DFT results

| Compound | Symmetry | Functional | Computed band gap [eV] | expt. |
|---|---|---|---|---|
| Sc5Bi4Se | R-3m | r2SCAN | 0.00 | - |
| Ba2CeMnO5 | Pnma | HSE06 | 2.82 | - |
| Al2VO5 | Pnnm | r2SCAN+U | 1.18 | - |
| MgBeSe2 | I-42d | HSE06 | 3.65 | - |
| Sr4GeBr4 | C2/m | HSE06 | 0.92 | - |
| Li2IrSn | F-43m | r2SCAN+rVV10 | 0.00 | - |
| Sr2FeH6 | Fm-3m | r2SCANh | 3.11 | - |
| Y2SbO2 | I4/mmm | r2SCAN | 0.00 | - |
| BaP3 | C2/m | HSE06 | 1.20 | - |
| rock-salt CaSe | Fm-3m | HSE06 | 3.00 | band gap = 3.85 eV (NaCl structure, 2 K, indirect, X-Gamma) |
| rock-salt YN | Fm-3m | HSE06 | 1.10 | band gap = 1.5 eV |
| MgCd2O3 | Imm2 | HSE06 | 1.93 | - |